ωB97M-V/SMD//B3LYP-D4 gives the aqueous cleavage of the Ti-O bond of Ti(OH)F2-OTi(OH)3 (a cluster model of TiO2) by HF (3 further explicit waters, etchant at 1 mol/L, a path on which the metal first binds the new group) (remark: this method missed its lab check; rough, as its top isn't a saddle; the metal has fewer neighbors than in many solids, so may react far more easily than its film; the metal may hold too few waters; ωB97M-V's barriers on metals are below measured ones; forms with a further bridge, which can be much lower, were left out) a Gibbs energy barrier at 25 °C (largest rise from the reactants or any minimum reached first) of 59.4 kJ/mol and a log10 of the Eyring rate per bond in s⁻¹ (25 °C, 1 mol/L of etchant) of 2.4.
RPBE//rev-vdW-DF2 predicts that Co/Si-terminated CoSi2(110): SiH2OC(CH3)(CHC(CH3)(O))* -> acac* + SiH2* (acac: acetylacetonate) (remark: not checked against measurements) has a reaction energy (each species adsorbed separately) of 0.01 eV.
r2SCAN+rVV10 predicts that the reaction Ga(OCH3)3* → Ga(OCH3)3(g) at the added Ga atom (originally bonded to 6 F) on GaF3(01-12) with a single extra GaF3 formula unit (2.01 nm² surface cell) (remark: not checked against measurements) has a desorption energy of the etch product of 4.50 eV.
r2SCAN with half a core hole gives an O atom (of a hydroxyl; neighbours In at 2.24 Å (which has 6 O), In at 2.40 Å (6 O), In at 2.47 Å (6 O); H at 0.977 Å; 0.98 Å from the defect) at interstitial H (charge +1; as a hydroxyl; nearest metals In at 2.4 Å, In at 2.6 Å, In at 2.6 Å, In at 2.8 Å and In at 2.9 Å) in amorphous oxide of In and Ga in the atomic ratio 3:1 (smeared by 1 eV, energy axis anchored to the peak position measured for ZnO) (remark: not checked against measurements; a learned potential made the glass) a peak cross-section of the O K-edge absorption (1st of 3 peaks) of 0.76 Mb, a peak cross-section of the O K-edge absorption (2nd of 3 peaks) of 1.23 Mb and a peak cross-section of the O K-edge absorption (3rd of 3 peaks) of 1.13 Mb.
RPBE gives Mg diffusion along the Rh(111)/Ti-terminated TiN(111) coincidence interface (near-coincidence 16:13 cell, rotated through 13.9°, TiN layer under -0.4% and -0.4% in-plane strain) (remark: the same calculation in r2SCAN missed its lab check; an idealized interface) an energy of the substitutional Mg above the most stable state of Mg there of 0.00 eV.
DFT-HSE06 gives C on O's site next to Mg on Al's site in α-Al2O3 (R-3c) (charge 0, spin 1/2, about C1 symmetry, nucleus: Al with 5 O at 1.87 to 1.98 Å and 1 C at 1.94 Å, 1.94 Å from the atom with the most spin) (remark: the isotropic part lacks core polarization) an isotropic ²⁷Al hyperfine coupling a of -38.1 MHz and an axial ²⁷Al hyperfine coupling b (A∥ = a + 2b) of -0.47 MHz.
harmonic transition-state theory on RPBE//rev-vdW-DF2 predicts that the reaction Ru(CH3)Cp(CO)2* → Ru(CH3)Cp(CO)* + CO* on Ru(0001) precovered with 7.5 NH per nm² (surface cell area 1.59 nm²) (remark: the layer has a lower arrangement that the search missed; may be too fast, as any rise to the separated fragments isn't counted) has a log10 of the reaction probability per collision from the gas (300 °C, if the layer doesn't block it) of -13.8.
rev-vdW-DF2 predicts that the reaction Ni(CH2CHCH2)(Cp)* → Ni(cyclo[CCHCHCHCH])(CH2CHCH2)* + H* on Ni/Si-terminated NiSi(010) (axes b < a < c) (remark: this method puts whole depositions too far uphill; an adsorbate's ring lies on the surface, and has nearly left its metal) has a reaction energy (each species adsorbed separately) of -0.65 eV.
LAK on r2SCAN geometries gives an O atom (bonded to 3 Ga and 1 Zn; to 2 Ga and 1 Zn without the defect; 3.07 Å from the defect) at an O vacancy holding one H (charge +1; as H on metal; the missing O was bonded to 2 Ga and 1 Zn; nearest metals Ga at 1.7 Å, Zn at 1.8 Å, Ga at 3.0 Å, Zn at 3.3 Å and Ga at 3.5 Å) in amorphous Ga-Zn oxide (Ga:Zn = 2:1) (remark: such values missed their lab check; a learned potential made the glass) a quadrupole coupling C_Q of ¹⁷O of 2.12 MHz.
RPBE//rev-vdW-DF2 predicts that the reaction SiH3Cl* → SiH3* + Cl* on Ni-terminated δ-Ni2Si(100) (axes b < a < c) precovered with 5.7 CO per nm² (1.05 nm² cell) (remark: the barrier may be too high, as the path starts above the reactants' lowest state; the layer rearranges into a higher form than its reference, and a lower one may exist; no saddle was found on the path) has an energy of the proposed path's top relative to the gas-phase reactant of 0.79 eV and an energy of the proposed path's top less that on the clean surface, both relative to the gas of 1.19 eV.
HSE06 on r2SCAN geometries gives an O atom (bonded to 4 In; 3.95 Å from the defect) at an O vacancy (charge 0; the missing O was bonded to 2 In and 1 Ga; nearest metals Ga at 1.7 Å, In at 1.9 Å, In at 2.4 Å, In at 3.0 Å and Ga at 3.1 Å) in amorphous oxide of In and Ga in the atomic ratio 2:1 (remark: such values missed their lab check; a learned potential made the glass) a quadrupole coupling C_Q of ¹⁷O of -2.49 MHz.
LC-ωPBE-D3(BJ)/SMD//B3LYP-D4 gives the cleavage of the Ta–O bond by H2SO4 in water for the TaO(OH)2-OTaO(OH)2 cluster model of Ta2O5 (3 extra explicit H2O, [etchant] = 1 M (pre-associated), not the lowest path found, metal first coordinates the incoming group) (remark: this method missed its lab check; the metal has fewer neighbors than in many solids, so may react far more easily than its film; the metal may hold too few waters; ωB97M-V's barriers on metals are below measured ones; forms with a further bridge, which can be much lower, were left out) a Gibbs energy barrier at 25 °C (largest rise from the reactants or any minimum reached first) of 60.6 kJ/mol.